First-principles data

When the (10-14) surface of La2MgGeO6 (R-3) is calculated with r2SCAN meta-GGA, the surface energy is 1.22 J/m².
We ran r2SCAN meta-GGA on the (121) surface of Mo5GaC2 (Immm) and found that its surface energy is 2.49 J/m².
When the (0001) SrGa₂Sb₂O₇ surface (#155) is calculated with r2SCAN meta-GGA (remark: may be polar), the surface energy is 1.74 J/m².
We ran r2SCAN meta-GGA on the (101̄6) Fe₇Co₂ surface (#164) and found that its surface energy is 2.79 J/m².
We ran r2SCAN meta-GGA on the (110) Ti₃W₂O₁₂ surface (#60) and found that its surface energy is 0.76 J/m².
When the (100) K₃SiF₇ surface (#127) is calculated with r²SCAN+rVV10, the surface energy is 0.34 J/m².
We ran r2SCAN meta-GGA on the (021) YPb₂ surface (#63) and found that its surface energy is 0.74 J/m².
We ran r²SCAN+rVV10 on the (110) surface of AgCuHgSiS4 (I-4) and found that its surface energy is 0.63 J/m².
When the (111̄) Rb₄P₂Se₉ surface (#15) is calculated with r²SCAN+rVV10, the surface energy is 0.27 J/m².
We ran r2SCAN meta-GGA on the (001) BaAuZn₂Ge surface (#107) and found that its surface energy is 0.85 J/m².
We ran r2SCAN meta-GGA on the (010) NdRu₂B₂ surface (#70) and found that its surface energy is 2.07 J/m².
When the (001) Hf₃TiO₈ surface (#121) is calculated with r²SCAN+rVV10, the surface energy is 1.59 J/m².
We ran DFT (PBEsol) on the (001) B27 hafnium monoboride surface and found that its surface energy is 2.77 J/m².
When the (211) La₃ZrPd₁₂ surface (#229) is calculated with r2SCAN meta-GGA, the surface energy is 1.51 J/m².
We ran r2SCAN meta-GGA on the (101̄1) Hf₄GaN₂ surface (#194) and found that its surface energy is 1.88 J/m².
When the (213̄0) BaErAl₃SiO₃N₄ surface (#186) is calculated with r2SCAN meta-GGA, the surface energy is 2.03 J/m².